Calculated properties

ScIn$_{2}$AlN$_{4}$ (space group R$\bar{3}$m), neutral Al-on-In antisite (Al$_\text{In}$), 32-atom simulation cell, with respect to the elemental phases by HSE06 (remark: doubtful: it includes the strain energy of another functional's geometry) -> formation energy -2.37 eV
Si$_{8}$C$_{2}$Sn$_{3}$Ge$_{3}$ (space group C2) by r2SCAN -> formation energy 0.30 eV/atom
Ta$_{2}$Cr (001) surface (space group I4/mmm), 14.5 Å thick film by HSE06 -> density of states within about 0.2 eV of the Fermi level 0.592 states/eV per atom
MgLaNi$_{2}$As$_{2}$ (space group C2/m), Pb incorporated on the Mg sublattice (Pb$_\text{Mg}$), site fraction 1/4 by PBEsol -> substitution energy 2.53 eV
ZrSnS$_{4}$ (space group P2$_{1}$/m) by HISS -> theoretical band gap 2.30 eV
Sn$_{5}$Ge$_{9}$ (space group Imm2), Si incorporated on the Ge sublattice (Si$_\text{Ge}$) (site 7 of 9), site fraction 1/18 by r2SCAN -> lattice constant a 4.229 Å, lattice constant b 4.238 Å, lattice constant c 42.14 Å, mean distance from the doped site to its 4 nearest neighbours 2.596 Å, change in volume per atom -0.417 %
CaMgZn$_{2}$Al (space group I$\bar{4}$m2), neutral Mg self-interstitial (Mg$_\text{i}$), periodic cell with 25 atoms by r2SCAN -> largest shift of a host atom 0.903 Å
YAgSn (10$\bar{1}$0) surface (space group P6$_{3}$mc), 4.0 Å thick film by HSE06 (remark: doubtful) -> work function 3.97 eV
BaSr$_{2}$Pd (space group Cmcm), Na incorporated on the Sr sublattice (Na$_\text{Sr}$), site fraction 1/12 by r2SCAN -> lattice constant a 4.350 Å, lattice constant b 14.35 Å, lattice constant c 10.58 Å, mean distance from the doped site to its 2 nearest neighbours 3.362 Å, change in volume per atom -1.533 %
Sc$_{8}$AgGa$_{2}$ (space group C2/m) by PBEsol -> bulk modulus 67 GPa
La$_{2}$CN$_{3}$Cl (space group Cmmm), Se incorporated on the Cl sublattice (Se$_\text{Cl}$), site fraction 1/4 by N12 (remark: doubtful) -> net spin moment of the cell 1 μB, largest spin moment on one atom 0.209 μB
double perovskite Ba2YSbO6 (space group Fm-3m), Bi substituting for Sb, 1 in 4 by rMS-RPBEl (remark: doubtful: it includes the strain energy of another functional's geometry) -> substitution energy 2.90 eV
TeP$_{2}$O$_{6}$ClF (space group P3) by LDA (remark: doubtful: it includes the strain energy of another functional's geometry) -> formation energy -1.98 eV/atom
Co$_{3}$Al$_{2}$Si (space group P4/mmm) by HSE06 -> theoretical band gap 0.00 eV
Ga$_{3}$AlN$_{2}$As$_{2}$ (010) surface (space group Cm), 5.3 Å thick film by r2SCAN -> electron affinity 4.24 eV
LaH6P3O12 (space group P3), Si substituting for P, 1 in 9 by HSE06 -> substitution energy 1.23 eV
Hf4AlC3 (space group P63/mmc), N substituting for C (site 1 of 2), 4.17% N by r²SCAN-L -> density of states within about 0.4 eV of the Fermi level 0.223 states/eV per atom
Ga$_{5}$PAs$_{3}$Sb (010) surface (space group Cm), 6.0 Å thick film by HISS+SOC (remark: doubtful: it includes the strain energy of another functional's geometry) -> surface energy 0.77 J/m2
ordered Mg$_{0.4}$Cd$_{0.6}$S (100) surface (space group I$\bar{4}$m2), 4.1 Å thick film by PBEsol -> theoretical band gap 2.47 eV
V$_{4}$AgS$_{8}$ (001) surface (space group I$\bar{4}$m2), 4.8 Å thick film by PBEsol -> magnetic moment 0.38 μB/atom
HfZr$_{2}$MoN$_{4}$ (space group P3m1), neutral Zr-on-Hf antisite (Zr$_\text{Hf}$), 32-atom simulation cell, with respect to the elemental phases by PET-OMat-S (machine-learned potential) -> formation energy -0.02 eV
Rb2LiAlH6 (space group P-3m1), neutral Li vacancy, 60-atom cell by r²SCAN+D3(BJ)-ATM -> net spin moment of the cell 1 μB, largest spin moment on one atom 0.061 μB
orthorhombic MnNiGe (010) surface, 3.6 Å thick film by PBEsol -> largest spin moment on one atom 3.468 μB
Li$_{4}$RuH$_{6}$ (space group R$\bar{3}$c), neutral Ru-on-Li antisite (Ru$_\text{Li}$) (8-fold site), 44-atom simulation cell, with respect to the elemental phases by MACE-MPA-0 (machine-learned potential) -> formation energy 3.82 eV